Computed values

formula	symmetry	system	theory	remark	formation energy [eV atom⁻¹]
SrS<sub>3</sub>	Aea2	-	PBEsol	-	-1.1
Hf4ZrS4Se6	Cm	-	r²SCAN+D3(BJ)	-	-1.7
V2CrS6	C2/m	sheet, 1 layer	rVV10	-	-0.8
ZrSeTe	P63mc	-	rVV10	-	-1.1
NbVO<sub>5</sub>	P2<sub>1</sub>/m	-	rev-vdW-DF2	-	-2.6
ordered GeTe<sub>0.75</sub>Se<sub>0.25</sub>	R-3m	-	PET-OMAD-S (machine-learned potential)	doubtful: it includes the strain energy of another functional's geometry	-0.1
Ru<sub>2</sub>CoCuAl<sub>2</sub>	P4/mmm	-	r2SCAN	doubtful: it includes the strain energy of another functional's geometry	-0.2
HfTiZr2Ni2Si6	Cm	-	PBEsol	-	-0.5
SrAgAl<sub>3</sub>Ga<sub>3</sub>	P4mm	-	LDA	doubtful: it includes the strain energy of another functional's geometry	-0.3
V<sub>5</sub>Pd	C2/m	-	SevenNet-l3i5 (machine-learned potential)	-	-0.1
In<sub>2</sub>Bi<sub>3</sub>Sb	P-6m2	-	r2SCAN	-	0.1
D019 WIr<sub>3</sub>	-	-	HSE06	doubtful: it includes the strain energy of another functional's geometry	-0.4
Hf<sub>6</sub>CN	P312	-	SCAN	-	-0.8
Sc<sub>4</sub>CBiPb	Cmcm	-	r2SCAN	-	-0.8
Zr<sub>8</sub>CrFe<sub>2</sub>Pt	C222	-	r2SCAN	doubtful: it includes the strain energy of another functional's geometry	-0.1
ordered Mg<sub>0.4</sub>Cd<sub>0.6</sub>Se<sub>0.4</sub>Te<sub>0.6</sub>	Cm	-	BEEF-vdW	doubtful: it includes the strain energy of another functional's geometry	-0.7
GaB2P3	Imm2	-	SevenNet-l3i5 (machine-learned potential)	-	-0.3
ordered Sn<sub>0.5</sub>Si<sub>1.5</sub>S<sub>3</sub>	R3	-	rev-vdW-DF2	-	-0.4
Y3BiO4Se2	Amm2	-	r²SCAN+rVV10	-	-2.9
BaZrP<sub>2</sub>	R-3m	-	r2SCAN	-	-1.4
Sr<sub>2</sub>LaAl<sub>2</sub>Ge<sub>4</sub>	C2/m	-	vdW-DF-cx	doubtful: it includes the strain energy of another functional's geometry	-0.6
hR24-WB<sub>3</sub>	-	-	r²SCAN+SOC	-	-0.3
PdNiSb	F-43m	-	MACE-MPA-0 (machine-learned potential)	-	-0.2
Ca<sub>2</sub>MgS<sub>3</sub>	Immm	-	r²SCAN+D3(BJ)	-	-2.3
Cd2Zn3STe4	R3m	-	PET-OMAD-S (machine-learned potential)	-	-0.4
SrPd<sub>2</sub>InSi	P4/nmm	-	HSE06	doubtful: it includes the strain energy of another functional's geometry	-0.8
LaPt<sub>2</sub>Zn<sub>4</sub>	P4<sub>2</sub>/mnm	-	PBEsol	-	-0.7
BaSiGe	P2<sub>1</sub>3	-	MS0	doubtful: it includes the strain energy of another functional's geometry	-0.4
VP<sub>2</sub>S<sub>6</sub>	R3	free-standing 2D crystal, 1-layer	PET-OMat-S+D3(BJ) (machine-learned potential)	-	-0.4
Re2S3Se	P-1	-	HSE06+D3(BJ)	doubtful: it includes the strain energy of another functional's geometry	-0.6
Sn2GeTeSe3	Cm	-	PBEsol	-	-0.3
Ta<sub>2</sub>WMn	Pmma	-	TPSS	doubtful: it includes the strain energy of another functional's geometry	-0.1